Simulation summary

Σ5 (310)[001] symmetrical tilt grain boundary of CsCl-type RuAl with interstitial hydrogen, solute coverage of 1.18 nm⁻²
functional: PBEsol
remark: not checked against measurements
segregation energy at the most favorable site relative to the corresponding bulk RuAl site, negative if segregating: -0.49 eV